First-principles data

Ag4AlCd3 [#123]; r²SCAN; average volume per atom 18.1 Å³/atom
BaAs2O6 [C2/c], (021) surface; r²SCAN; surface energy σ 0.48 J/m²
Ge5Mn2Ru [#118]; r²SCAN; G-modulus 69 GPa; modulus of elasticity in tension 167 GPa
Ga6O12SeSr4 [#217]; HSE06; calculated smallest direct gap 3.53 eV; calculated electronic band gap E_g with SOC included 3.45 eV
CaN32Nb31 [#221]; r²SCAN; enthalpy of formation -1.13 eV per atom
IORb3 [#194]; HSE06; calculated band gap 1.87 eV
Cd(C4H4N2)(SCN)2(100) slab [#12]; HSE06, as a correction to r2SCAN+rVV10; ionisation potential at the HSE06 level 6.76 eV; electron affinity (EA) from the HSE06 hybrid functional 3.61 eV
chalcopyrite AlAs2Ga(110) slab; r²SCAN; r2SCAN E_ads(H2, molecular) -0.05 eV
Ge2Th(001) slab [#63]; r²SCAN; surface energy σ 1.00 J/m²
N2TlY3 [#194]; HSE06; average volume per atom 18.8 Å³/atom
ScGaO3 [P63cm]; a fit to the RPA's screening (on r2SCAN's bands); screening wavenumber 1.46 Å⁻¹
Al4Ba3Zn(120) slab [#59]; r²SCAN; work function Φ 1.76 eV
Pd5Rh [#164]; r2SCAN+rVV10; average volume per atom 14.6 Å³/atom
CdCu2GeSe2Te2(100) slab [#5]; r2SCAN+rVV10; electron affinity (semilocal DFT) 4.49 eV; semi-local DFT ionization potential (IP) 4.68 eV
Nb2O6Pd [#15]; r2SCAN+U+rVV10; enthalpy of formation -2.24 eV per atom
LaAl5 [P6/mmm]; r²SCAN; mean formation energy of a set of vacancies 0.43 eV
Ba2Pd9Sb3 [#15]; r²SCAN; crystallographic density D_x 9.30 g/cc; formation energy with respect to competing phases 30 meV/atom; E_coh per atom 4.09 eV per atom; DOS at E_F 0.47 per eV per atom
AgHf [#129]; RPA on RPBE's orbitals, for r2SCAN's lowest face; E_surf (RPA) 1.50 J/m²
In24V7AsO56 [Fmm2]; r²SCAN; crystallographic density D_x 6.46 g/cc; formation energy with respect to competing phases 60 meV/atom; E_coh per atom 4.85 eV per atom
MgTe2Zn [#115]; an optimally tuned hybrid (PBE-based, with a spin-orbit correction); calculated difference between the minimum direct gap and the fundamental gap with the optimally tuned hybrid functional 0.00 eV
Mo3Si3W2(310) slab [#72]; r²SCAN; surface energy σ 2.71 J/m²
IrLa3Si2 [#62]; r²SCAN; average volume per atom 26.2 Å³/atom
BC3Zr4 [#221]; r²SCAN; enthalpy of formation -0.84 eV per atom
AsO5V [#14]; G0W0 with spin-orbit coupling; calculated band gap 4.38 eV